Simulation summary

optB86b-vdW on r2SCAN geometries predicts that Mn on the Si site in zirconium disilicide (Cmcm, #63) (lowest-energy inequivalent site) (remark: not checked against measurements) has a defect formation energy of dissolved Mn, chemical potentials fixed by bulk Mn and bulk Si of 1.11 eV.

PBEsol on r2SCAN geometries gives Y on the Ti site in dititanium nitride (P4_2/mnm, #136) (remark: not checked against measurements) a defect formation energy of dissolved Y, chemical potentials fixed by bulk Y and bulk Ti of 1.99 eV.

optB86b-vdW on r2SCAN geometries gives W on the Al site in intermetallic Ru2Al3 (I4/mmm, #139) (lowest-energy inequivalent site) (remark: not checked against measurements) a defect formation energy of dissolved W, chemical potentials fixed by bulk W and bulk Al of 0.96 eV.

r2SCAN+rVV10 on r2SCAN geometries predicts that an extra Sn atom in hydrogenated amorphous silicon carbide (SiC:H) with 42% H (charge +2, Fermi level at mid-gap, mean over cells' lowest sites) (remark: not checked against measurements; the glass is a bond-switching model) has a solution energy referenced to bulk Sn of 4.57 eV and a formation energy with μ_Sn set to the energy of an isolated Sn atom of 1.18 eV.